First-principles data

formula & system & theory & remark & mean ICOHP of the intact back bonds to N before the modification (surface Ta bonded to 3 O of the added atoms) [eV] & mean ICOHP of the intact back bonds to N after the modification (surface Ta bonded to 3 O of the added atoms) [eV] \\
\hline
O/c-TaN(100) (cubic phase) with 15.6 O atoms nm⁻² adsorbed on the originally clean surface & cell area 0.77 nm² & r²SCAN+rVV10 & a rebuilt layer, which a real surface needn't reach; from a provisional projection; r2SCAN+rVV10's magnetism here may be an artefact; the slab may be too thin; the starting surface has a lower form & -3.92 & -3.63 \\